Calculated properties

Q: What does DFT (r2SCAN) give for Sr3Rh4Al12 (space group P63/mmc)?
A: The maximum ρλ over the transport axes is 79.5 ×10⁻¹⁶ Ω m².

Task: estimate the DFT (r2SCAN) result for ordered Sr₀.₅Ca₀.₅In₀.₅Ga₀.₅ (space group F4̄3m).
Answer: dNN(Ca–Ga) 3.35 angstrom and dNN(Sr–In) 3.35 angstrom